DFT results

With RPBE//rev-vdW-DF2, we obtain for the reaction IrCp(CO)2(g) + 4 AlH(CH3)2(g) → IrAl(s) + AlCp(g) + 2 Al(CH3)3(g) + 2 CO(g) + H2(g) + 2 CH4(g) (remark: this method missed its lab check, putting depositions too far uphill) a reaction energy without zero-point or thermal corrections of -2.93 eV, a reaction free energy ΔG(T = 200 °C, pi = 1 bar for each gas) of -4.13 eV, a reaction free energy ΔG(T = 300 °C, pi = 1 bar for each gas) of -4.41 eV and a reaction free energy ΔG(T = 400 °C, pi = 1 bar for each gas) of -4.67 eV. With rev-vdW-DF2, we obtain for the reaction IrCp(CO)2(g) + 25/4 O2(g) → Ir(s) + 5 CO2(g) + 2 CO(g) + 5/2 H2O(g) (remark: this method missed its lab check, putting depositions too far uphill) a reaction energy without zero-point or thermal corrections of -25.23 eV, a reaction free energy ΔG(T = 200 °C, pi = 1 bar for each gas) of -26.49 eV, a reaction free energy ΔG(T = 300 °C, pi = 1 bar for each gas) of -26.77 eV and a reaction free energy ΔG(T = 400 °C, pi = 1 bar for each gas) of -27.06 eV. With optB88-vdW//rev-vdW-DF2, we obtain for the MoO₂Br₂/CH₃CH(CH₃)OH process for Mo, MoO₂Br₂(g) + 3 CH₃CH(CH₃)OH(g) → Mo(s) + 3 CH₃C(CH₃)O(g) + 2 HBr(g) + 2 H₂O(g) (remark: this method missed its lab check, putting depositions too far uphill) a reaction energy without zero-point or thermal corrections of 3.05 eV, a reaction free energy ΔG(T = 200 °C, pi = 1 bar for each gas) of 0.41 eV, a reaction free energy ΔG(T = 300 °C, pi = 1 bar for each gas) of -0.06 eV and a reaction free energy ΔG(T = 400 °C, pi = 1 bar for each gas) of -0.53 eV. With RPBE//rev-vdW-DF2, we obtain for the reaction Ru(PhEt)(chd)(g) + 28 H2O(g) → Ru(s) + 14 CO2(g) + 37 H2(g) (PhEt: ethylbenzene, chd: 1,3-cyclohexadiene) (remark: this method missed its lab check, putting depositions too far uphill) a reaction energy without zero-point or thermal corrections of 11.40 eV, a reaction free energy ΔG(T = 200 °C, pi = 1 bar for each gas) of -6.45 eV, a reaction free energy ΔG(T = 300 °C, pi = 1 bar for each gas) of -8.80 eV and a reaction free energy ΔG(T = 400 °C, pi = 1 bar for each gas) of -11.26 eV.